Calculated properties

formula, symmetry, case, functional, volume [Å³/atom]
Al6P5As, C222, at 2 GPa, GFN1-xTB (tight binding), 20.9